Crystal  Symmetry  Theory  Remark  Result
MgSn2O5  Cmcm  DFT (r2SCAN)  with a line 88% as strong at 602 cm⁻¹  strongest IR peak position 412 cm-1
CaNiSi2O6  C2/c  r2SCAN+U  with a line 90% as strong at 951 cm⁻¹  strongest IR peak position 873 cm-1
tetragonal spinel Mn2TiO4  -  r2SCAN+U  -  strongest IR peak position 281 cm-1; integrated molar absorption coefficient of the strongest IR line 1550 km/mol per formula unit; ΣI_IR/V (all modes) 86.21 km/mol per Å³; ratio of strongest-line to total infrared intensity (I_max/I_tot) 22 %; highest Γ-point phonon frequency without LO–TO splitting 677 cm-1
LiMgH3  R3c  DFT (r2SCAN)  with a line 95% as strong at 562 cm⁻¹  strongest IR peak position 826 cm-1
Sr2MnSbO6  I4/m  DFT (r2SCAN)  with a line 82% as strong at 296 cm⁻¹  strongest IR peak position 622 cm-1
Sb4S3  Pnma  DFT (r2SCAN)  with a line 100% as strong at 338 cm⁻¹  strongest IR peak position 288 cm-1
CuCdVO4  Cmcm  r2SCAN+U  with a line 99% as strong at 714 cm⁻¹  strongest IR peak position 801 cm-1
KDyCu6O8  Pm-3  r2SCAN+U  -  strongest IR peak position 430 cm-1; integrated molar absorption coefficient of the strongest IR line 6663 km/mol per formula unit; ΣI_IR/V (all modes) 41.79 km/mol per Å³; ratio of strongest-line to total infrared intensity (I_max/I_tot) 90 %; highest Γ-point phonon frequency without LO–TO splitting 555 cm-1
MgFeCr4O8  F-43m  DFT (r2SCAN)  with a line 92% as strong at 396 cm⁻¹  strongest IR peak position 513 cm-1
NiTeO3  Pnma  r2SCAN+U  -  strongest IR peak position 599 cm-1; integrated molar absorption coefficient of the strongest IR line 659 km/mol per formula unit; ΣI_IR/V (all modes) 63.96 km/mol per Å³; ratio of strongest-line to total infrared intensity (I_max/I_tot) 18 %; highest Γ-point phonon frequency without LO–TO splitting 696 cm-1
Gd3CuO6  P-1  r2SCAN+U  -  strongest IR peak position 313 cm-1; integrated molar absorption coefficient of the strongest IR line 1507 km/mol per formula unit; ΣI_IR/V (all modes) 55.05 km/mol per Å³; ratio of strongest-line to total infrared intensity (I_max/I_tot) 20 %; highest Γ-point phonon frequency without LO–TO splitting 629 cm-1
Ag2CrF8  P-1  DFT (r2SCAN)  -  strongest IR peak position 529 cm-1; integrated molar absorption coefficient of the strongest IR line 1586 km/mol per formula unit; ΣI_IR/V (all modes) 23.33 km/mol per Å³; ratio of strongest-line to total infrared intensity (I_max/I_tot) 43 %; highest Γ-point phonon frequency without LO–TO splitting 702 cm-1
Cu2MoO4  Fddd  r2SCAN+U  -  strongest IR peak position 787 cm-1; integrated molar absorption coefficient of the strongest IR line 1541 km/mol per formula unit; ΣI_IR/V (all modes) 35.85 km/mol per Å³; ratio of strongest-line to total infrared intensity (I_max/I_tot) 38 %; highest Γ-point phonon frequency without LO–TO splitting 892 cm-1
NiTiTeO6  P42nm  r2SCAN+U  with a line 95% as strong at 274 cm⁻¹  strongest IR peak position 422 cm-1
Suzuki-type Li6MgBr8  Fm-3m  DFT (r2SCAN)  -  strongest IR peak position 158 cm-1; integrated molar absorption coefficient of the strongest IR line 3786 km/mol per formula unit; ΣI_IR/V (all modes) 14.27 km/mol per Å³; ratio of strongest-line to total infrared intensity (I_max/I_tot) 80 %; highest Γ-point phonon frequency without LO–TO splitting 356 cm-1
InGa2Te3  C2/m  DFT (r2SCAN)  -  strongest IR peak position 165 cm-1; integrated molar absorption coefficient of the strongest IR line 175 km/mol per formula unit; ΣI_IR/V (all modes) 3.12 km/mol per Å³; ratio of strongest-line to total infrared intensity (I_max/I_tot) 27 %; highest Γ-point phonon frequency without LO–TO splitting 265 cm-1